We ran scalar-relativistic PBE0 on a free pair of neutral cobalt and cesium atoms (energies in the center-of-mass system, classical scattering by the repulsive branch of the lowest state identified) (remark: not checked against measurements) and found that its transport cross-section σtr at E = 100 eV is 4.24 Å², its transport cross-section σtr at E = 300 eV is 2.74 Å², its transport cross-section σtr at E = 1000 eV is 1.54 Å² and its transport cross-section σtr at E = 3000 eV is 0.814 Å². When a free pair of neutral beryllium and bismuth atoms (energies in the center-of-mass system, classical scattering by the repulsive branch of the lowest state identified) is calculated with scalar-relativistic Hartree-Fock (remark: not checked against measurements), the transport cross-section σtr at E = 100 eV is 2.85 Å², the transport cross-section σtr at E = 300 eV is 1.56 Å², the transport cross-section σtr at E = 1000 eV is 0.715 Å² and the transport cross-section σtr at E = 3000 eV is 0.310 Å². When a free pair of neutral cadmium and thallium atoms (energies in the center-of-mass system, classical scattering by the repulsive branch of the lowest state identified) is calculated with scalar-relativistic MP2 (remark: not checked against measurements), the transport cross-section σtr at E = 100 eV is 5.86 Å² and the transport cross-section σtr at E = 300 eV is 3.86 Å². We ran scalar-relativistic CCSD(T) on a free pair of neutral germanium and molybdenum atoms (energies in the center-of-mass system, classical scattering by the repulsive branch of the lowest state identified) (remark: not checked against measurements) and found that its transport cross-section σtr at E = 100 eV is 4.38 Å², its transport cross-section σtr at E = 300 eV is 2.71 Å² and its transport cross-section σtr at E = 1000 eV is 1.46 Å². We ran scalar-relativistic PBE0 on an isolated pair of neutral Rb and Sn atoms (lowest electronic state found, classical scattering by the repulsive part of the potential, by centre-of-mass energy) (remark: not checked against measurements) and found that its transport cross-section σtr at E = 100 eV is 5.36 Å², its transport cross-section σtr at E = 300 eV is 3.27 Å², its transport cross-section σtr at E = 1000 eV is 1.81 Å² and its transport cross-section σtr at E = 3000 eV is 0.949 Å². When a free pair of neutral manganese and arsenic atoms (energies in the center-of-mass system, classical scattering by the repulsive branch of the lowest state identified) is calculated with scalar-relativistic r2SCAN (remark: not checked against measurements), the transport cross-section σtr at E = 100 eV is 3.71 Å², the transport cross-section σtr at E = 300 eV is 2.30 Å², the transport cross-section σtr at E = 1000 eV is 1.19 Å² and the transport cross-section σtr at E = 3000 eV is 0.597 Å². When a free pair of neutral tantalum and rhenium atoms (energies in the center-of-mass system, classical scattering by the repulsive branch of the lowest state identified) is calculated with scalar-relativistic PBE0 (remark: not checked against measurements), the transport cross-section σtr at E = 100 eV is 4.92 Å², the transport cross-section σtr at E = 300 eV is 3.43 Å², the transport cross-section σtr at E = 1000 eV is 2.11 Å² and the transport cross-section σtr at E = 3000 eV is 1.26 Å². When a free pair of neutral sodium and silicon atoms (energies in the center-of-mass system, classical scattering by the repulsive branch of the lowest state identified) is calculated with scalar-relativistic CCSD(T) (remark: not checked against measurements), the transport cross-section σtr at E = 100 eV is 2.35 Å², the transport cross-section σtr at E = 300 eV is 1.33 Å², the transport cross-section σtr at E = 1000 eV is 0.560 Å² and the transport cross-section σtr at E = 3000 eV is 0.222 Å². When a free pair of neutral hydrogen and magnesium atoms (energies in the center-of-mass system, classical scattering by the repulsive branch of the lowest state identified) is calculated with scalar-relativistic CCSD(T) (remark: not checked against measurements), the transport cross-section σtr at E = 100 eV is 0.562 Å², the transport cross-section σtr at E = 300 eV is 0.204 Å² and the transport cross-section σtr at E = 1000 eV is 0.0578 Å². When a free pair of neutral hydrogen and tin atoms (energies in the center-of-mass system, classical scattering by the repulsive branch of the lowest state identified) is calculated with scalar-relativistic Hartree-Fock (remark: not checked against measurements), the transport cross-section σtr at E = 100 eV is 1.15 Å², the transport cross-section σtr at E = 300 eV is 0.540 Å², the transport cross-section σtr at E = 1000 eV is 0.200 Å² and the transport cross-section σtr at E = 3000 eV is 0.0641 Å². When a free pair of neutral oxygen and ruthenium atoms (energies in the center-of-mass system, classical scattering by the repulsive branch of the lowest state identified) is calculated with scalar-relativistic MP2 (remark: not checked against measurements), the transport cross-section σtr at E = 100 eV is 2.44 Å², the transport cross-section σtr at E = 300 eV is 1.54 Å² and the transport cross-section σtr at E = 1000 eV is 0.809 Å². When an isolated pair of neutral Se and Re atoms (lowest electronic state found, classical scattering by the repulsive part of the potential, by centre-of-mass energy) is calculated with scalar-relativistic ωB97M-V (remark: not checked against measurements), the transport cross-section σtr at E = 100 eV is 4.79 Å², the transport cross-section σtr at E = 300 eV is 3.10 Å², the transport cross-section σtr at E = 1000 eV is 1.74 Å² and the transport cross-section σtr at E = 3000 eV is 0.975 Å².